Simulation summary

USbTe [No. 129], neutral point defect V<sub>U</sub>, 24-atom cell, from the pure elements / DFT (r2SCAN) (remark: doubtful: it includes the strain energy of another functional's geometry) / ΔE<sub>f</sub> 3.27 eV
Hf<sub>3</sub>Ti<sub>4</sub>CN<sub>6</sub> [No. 160] / DFT (r2SCAN) / enthalpy of formation -1.79 eV per atom
CsAg<sub>3</sub>Se<sub>2</sub>(100) slab [No. 12], 15.2 Å film / r2SCAN+rVV10 / conduction band minimum below the vacuum level 3.51 eV
YZnPS, freestanding sheet / HLE17 / ionization energy 7.75 eV
K2TiNbO6 [P4mm], Mn substituting for Ti, 1 in 4 / DFT-PBEsol (remark: doubtful) / substitutional energy 3.68 eV
Pt<sub>2</sub>B [No. 70] / DFT (r2SCAN) / calculated energy band gap 0.00 eV
HfTa2MoC4 [C2/m], (010) surface, 7.9 Å film / hybrid DFT (HSE06) / calculated energy band gap 0.00 eV
YWO<sub>4</sub> [No. 65] / DFT-PBEsol / mean density of states in a window of roughly ±0.2 eV centred on E<sub>F</sub> 0.424 states/eV per atom / Voigt–Reuss–Hill shear modulus 71.75 GPa / Hill-averaged Young's modulus 191.5 GPa / polycrystalline Poisson's ratio ν (Hill average) 0.335 / longitudinal wave speed c<sub>L</sub> in a polycrystal 6.307 km s⁻¹ / isotropic aggregate V<sub>S</sub> 3.144 km s⁻¹
CsRbLi<sub>2</sub>Br<sub>4</sub> [No. 44] / DFT-PBEsol / atomic volume 31.9 A^3/atom
MnFePt<sub>3</sub>Ni<sub>3</sub> [No. 115] / DFT-PBEsol / mean density of states in a window of roughly ±0.4 eV centred on E<sub>F</sub> 0.790 states/eV per atom / degree of spin polarisation around E<sub>F</sub> -10.95 % / largest local magnetic moment (spin contribution) 3.565 μ_B
K2NaCoN6O12 [Fm-3], neutral O vacancy, 44-atom cell, from the pure elements / optB88-vdW (remark: doubtful: it includes the strain energy of another functional's geometry) / ΔE<sub>f</sub> 2.09 eV
V<sub>2</sub>WMoS<sub>8</sub> [No. 187], neutral point defect Mo<sub>V</sub>, 36-atom cell / optPBE-vdW / mean density of states in a window of roughly ±0.4 eV centred on E<sub>F</sub> 0.312 states/eV per atom / degree of spin polarisation around E<sub>F</sub> -10.73 % / total spin magnetic moment of the cell 2.429 μ_B / largest local magnetic moment (spin contribution) 0.763 μ_B
KAuCl4 [P21/c], Co substituting for Au (site 1 of 2), 1 in 4 / hybrid DFT (HSE06) (remark: doubtful) / calculated largest energy gap near the Fermi level 2.350 eV
VMo<sub>2</sub>B<sub>2</sub>(101) slab [No. 127], 6.9 Å film / DFT (LDA) (remark: doubtful: it includes the strain energy of another functional's geometry) / surface formation energy 4.11 J m-2
TaTe<sub>4</sub> [No. 15], point defect Pd<sub>Ta</sub>, 1 in 6 / PET-OMAD-S (machine-learned potential) / substitutional energy 1.56 eV
IrCuZnGa, (100) film, about 10 Å thick, with Li for the outermost Cu / DFT (r2SCAN) (remark: doubtful) / mean density of states in a window of roughly ±0.2 eV centred on E<sub>F</sub> 0.342 states/eV per atom
TaCuGe<sub>2</sub> [No. 129], neutral point defect Cu<sub>Ta</sub>, 32-atom cell, from the pure elements / r2SCAN+SOC (remark: doubtful: it includes the strain energy of another functional's geometry) / ΔE<sub>f</sub> 2.25 eV
Mg6IrZn [I4/mmm] / DFT (r2SCAN) / a-axis lattice constant 4.525 Å / length of lattice vector c 14.64 Å
Ga3Al5As8 [Pm], neutral As vacancy (site 3 of 8), 32-atom cell / TASK / total spin magnetic moment of the cell 1 μ_B / largest local magnetic moment (spin contribution) 0.112 μ_B
CsRbH<sub>2</sub>Cl<sub>4</sub> [No. 97] / DFT (r2SCAN) / C<sub>44</sub> 5.34 GPa / polycrystalline Poisson's ratio ν (Hill average) 0.315 / longitudinal wave speed c<sub>L</sub> in a polycrystal 2.877 km s⁻¹ / isotropic aggregate V<sub>S</sub> 1.496 km s⁻¹ / elastic Debye temperature θ<sub>D</sub> 163.4 K
AlGaSSe<sub>2</sub> [No. 9] / PET-MAD-S 1.6 (machine-learned potential) / Voigt–Reuss–Hill shear modulus 22.08 GPa / Hill-averaged Young's modulus 54.09 GPa / largest normal-mode wavenumber at the simulation cell's Brillouin-zone center 475.2 cm^-1 / mixing enthalpy with respect to Imm2 Ga<sub>2</sub>SSe<sub>2</sub> and Imm2 Al<sub>2</sub>SSe<sub>2</sub> 1.170 meV/atom / polycrystalline Poisson's ratio ν (Hill average) 0.225 / longitudinal wave speed c<sub>L</sub> in a polycrystal 3.985 km s⁻¹
AuSn<sub>2</sub>Sb [No. 160] / MACE-MPA-0 (machine-learned potential) / enthalpy of formation -0.05 eV per atom
CuSiF6 [P-1] / TASK / largest local magnetic moment (spin contribution) 0.831 μ_B
VB2F8 [C2/m], O substituting for F (site 3 of 3), 12.5% O / HSE06+D3(BJ) / calculated gap between the highest occupied and lowest unoccupied levels 3.799 eV / total spin magnetic moment of the cell 2 μ_B / largest local magnetic moment (spin contribution) 1.924 μ_B